Calculated properties

KAuSe2 (space group #127); r2SCAN+rVV10; heat of formation: -0.68 eV per atom
Bi2CoHfO6 (space group #14); r2SCAN+U; total magnetic moment per atom: 0.00 μB per atom
FePd7 (space group #194); DFT (r2SCAN); max. atomic moment: 3.63 Bohr magnetons; volume magnetization μ0M: 0.59 T; absolute spin polarisation at the Fermi level: 78 %; magnetic energy difference ΔE = E_other − EFM (lowest-energy other order): 82 meV per magnetic atom
BaAl2Si2 (space group I4/mmm); DFT-PBEsol; ρ: 3.86 g/cc; density of states at the Fermi energy: 0.23 per eV per atom